Crystal & System & Functional & Remark & 0 K bond dissociation energy [eV] \\
\hline
gas-phase dissociation Te(OH)(OiPr) → Te(OH) + OiPr & - & B2GP-PLYP-D3(BJ)//ωB97X-D3(BJ) & not checked against measurements & 2.49 \\
reaction Au(PF₃)(g) → Au(g) + PF₃(g) & - & PBE0-D3(BJ)//ωB97X-D3(BJ) & not checked against measurements & 0.81 \\
splitting of a free CF₃CHFCF₃ molecule into neutral CF₃CHFCF₂ and F fragments & parent molecule: 1,1,1,2,3,3,3-heptafluoropropane & ωB97M-V//ωB97X-D3(BJ) & not checked against measurements & 5.32 \\
gas-phase atomization of AgO to Ag + O & - & PBE0-D3(BJ)//ωB97X-D3(BJ) & not checked against measurements & 1.91 \\
MoO(NH₂) + NH₂ dissociation channel of the isolated MoO(NH₂)₂ molecule & - & CCSD(T)//ωB97X-D3(BJ) & not checked against measurements; some of this molecule's thresholds have a large triples correction; a ground state's spin is unsure & 3.73 \\
gas-phase dissociation GaH2(OMe) → GaH2 + OCH3 & - & B2GP-PLYP-D3(BJ)//ωB97X-D3(BJ) & not checked against measurements & 4.08 \\
the gas-phase dissociation TeO2(OH)2 → TeO2(OH) + OH & - & PBE0-D3(BJ)//ωB97X-D3(BJ) & not checked against measurements & 2.59 \\
splitting of a free OsOF₂ molecule into neutral OsF₂ and O fragments & - & PBE0-D3(BJ)//ωB97X-D3(BJ) & not checked against measurements & 5.39 \\
Fe(CO)₂(NH₃) + CO dissociation channel of the isolated Fe(CO)₃(NH₃) molecule & - & ωB97M-V//ωB97X-D3(BJ) & not checked against measurements; spin-contaminated & 1.34 \\
SnCl₃ + SiH₃O dissociation channel of the isolated SnCl₃(OSiH₃) molecule & - & B2GP-PLYP-D3(BJ)//ωB97X-D3(BJ) & not checked against measurements & 3.87 \\
gas-phase dissociation Hf(OiPr)4 → Hf(OiPr)3 + OiPr & - & B2GP-PLYP-D3(BJ)//ωB97X-D3(BJ) & not checked against measurements & 5.29 \\
the gas-phase dissociation Ir(acac)(CO) → Ir(acac) + CO & acac: acetylacetonato & PBE0-D3(BJ)//ωB97X-D3(BJ) & not checked against measurements & 3.26 \\
splitting of a free MoSF₃ molecule into neutral MoSF₂ and F fragments & - & PBE0-D3(BJ)//ωB97X-D3(BJ) & not checked against measurements & 4.53 \\
the gas-phase dissociation BH2(NHtBu) → BH(NHtBu) + H & - & ωB97M-V//ωB97X-D3(BJ) & not checked against measurements & 4.54 \\
splitting of a free SiBr₂I molecule into neutral SiBrI and Br fragments & - & CCSD(T)//ωB97X-D3(BJ) & not checked against measurements & 2.16 \\
the gas-phase dissociation Hf(MeCp)(NMe2)3 → Hf(MeCp)(NMe2)2 + NMe2 & - & B2GP-PLYP-D3(BJ)//ωB97X-D3(BJ) & not checked against measurements & 4.00 \\